Computed values

When GeReS2Se2 (P3m1) (lattice fixed to that of SnReS2Se2) is calculated with DFT (LDA), the D(E) averaged from about 0.2 eV below to about 0.2 eV above E_F is 0.570 states/eV per atom, the electron spin polarization in an energy window around E_F is 26.93 % and the maximum local spin moment is 0.605 μ_B.